{"formula": "Na4LiI5", "sg": "R-3m, No. 166", "case": "biaxially strained by +1% in the (11-20) plane", "xc": "r2SCAN", "electron effective mass [mₑ]": 0.29}
{"formula": "NaScAg2Cl6", "sg": "R3, No. 146", "xc": "r2SCAN", "remark": "doubtful", "electron effective mass [mₑ]": 3.00}
{"formula": "LuAlH6", "sg": "R-3m, No. 166", "xc": "r2SCAN+D4", "electron effective mass [mₑ]": 0.29}
{"formula": "CdZn5S5Se", "sg": "P3m1, No. 156", "xc": "HLE17", "electron effective mass [mₑ]": 0.24}
{"formula": "lead zirconium oxide (PbZrO3)", "sg": "Amm2, No. 38", "case": "ε_[001] = -0.75%, uniaxial", "xc": "r2SCAN+SOC", "electron effective mass [mₑ]": 0.39}
{"formula": "Ga2Al2PAs3", "sg": "P3m1, No. 156", "xc": "PBEsol+D3(BJ)", "electron effective mass [mₑ]": 0.32}
{"formula": "PbCdTe2", "sg": "R3m, No. 160", "xc": "PBEsol", "electron effective mass [mₑ]": 0.42}
{"formula": "elemental sulfur (S)", "sg": "P3_221, No. 154", "case": "biaxially strained by +3% in the (11-20) plane", "xc": "HSE06+D3", "remark": "doubtful", "electron effective mass [mₑ]": 0.82}
{"formula": "Na2ZnBr4", "sg": "Cmmm, No. 65", "xc": "PBEsol", "electron effective mass [mₑ]": 0.37}
{"formula": "RbAg2AuS2", "sg": "C2/c", "xc": "PBEsol", "electron effective mass [mₑ]": 0.42}
{"formula": "K3Tl2AuO2Te", "sg": "P-4m2", "xc": "TM", "electron effective mass [mₑ]": 0.78}
{"formula": "C6H8B2O4", "sg": "P-1, No. 2", "case": "biaxially strained by +2.4% in the (010) plane", "xc": "N12-SX", "electron effective mass [mₑ]": 1.66}
{"formula": "Ba2AuO2Br", "sg": "R-3m", "xc": "BEEF-vdW", "electron effective mass [mₑ]": 0.75}
{"formula": "tetradymite-type Bi2Se2Te", "case": "+3.6% [0001] uniaxial strain, lateral dimensions fixed", "xc": "rev-vdW-DF2", "electron effective mass [mₑ]": 0.12}
{"formula": "C10H12N2O4", "sg": "P-1, No. 2", "xc": "MGGAC", "remark": "doubtful", "electron effective mass [mₑ]": 3.44}
{"formula": "ScHfNO2", "sg": "I2_12_12_1, No. 24", "xc": "HSE06", "electron effective mass [mₑ]": 0.59}
{"formula": "La3Y2LuO9", "sg": "P3m1, No. 156", "xc": "PBEsol", "electron effective mass [mₑ]": 2.06}
{"formula": "aluminum orthovanadate (AlVO4)", "sg": "Cmcm, No. 63", "xc": "PBEsol", "electron effective mass [mₑ]": 2.25}
{"formula": "LiAlC4N4", "sg": "P-43m", "xc": "HSE06", "electron effective mass [mₑ]": 1.80}
{"formula": "SrCu3Ge4O12", "sg": "Im-3, No. 204", "xc": "r2SCAN", "remark": "doubtful", "electron effective mass [mₑ]": 4.36}
{"formula": "C9H14F6N2O4", "sg": "P2_1, No. 4", "xc": "r2SCAN+D3(BJ)", "remark": "doubtful", "electron effective mass [mₑ]": 8.91}
{"formula": "Hf2SnS5Se", "sg": "P3m1", "case": "-1.5% biaxial strain in the (0001) plane", "xc": "TASK", "electron effective mass [mₑ]": 0.51}
{"formula": "Ag4Cd2SiGeSe4Te4", "sg": "C2", "xc": "r2SCAN", "electron effective mass [mₑ]": 0.10}
{"formula": "CdZnSnSe4", "sg": "I-4, No. 82", "xc": "r2SCAN", "electron effective mass [mₑ]": 0.15}